Q: What does HSE06 hybrid DFT give for the complex formed by substitutional F on the O site and substitutional F on the O site in θ-Al2O3 (C2/m) (charge -1, spin 1/2, on the O site with 3 Al at a mean 1.83 Å and the O site with 3 Al at a mean 1.79 Å, about C1 symmetry, nucleus: Al with 3 O at 1.79 to 1.85 Å and 1 Al at 2.46 Å, 2.46 Å from the atom with the most spin) (remark: the isotropic part lacks core polarization)?
A: The principal ²⁷Al hyperfine value (smallest in size) is 241 MHz, the principal ²⁷Al hyperfine value (middle in size) is 250 MHz and the principal ²⁷Al hyperfine value (largest in size) is 306 MHz.